DFT results

Formula & Space group & Method & Estimated lowest 4f→5d absorption energy of Ce³⁺ [eV] \\
\hline
Y2BeAl2O7 & P-421m & r2SCAN+U ΔSCF, scaled to measurement & 3.16 \\